[r²SCAN] Ag2ZnSiTe4 (I-4): r2SCAN high-frequency relative permittivity = 9.25
[r²SCAN] Y4NiGa3 (Pmm2): shear modulus = 33 GPa, modulus of elasticity in tension = 85 GPa